optB88-vdW//rev-vdW-DF2 run on the reaction hfac* + N2H4* → Hhfac* + NH2NH* on Ru(0001), Hhfac: hexafluoroacetylacetone (enol), hfac: hexafluoroacetylacetonate (remark: not checked against measurements) finished: ΔE of reaction with adsorbates at infinite separation = -0.25 eV
r²SCAN+rVV10//rev-vdW-DF2 run on the reaction CHC(C)O* → CCO* + CH* on Mo(110) (remark: not checked against measurements) finished: ΔE of reaction with adsorbates at infinite separation = -0.86 eV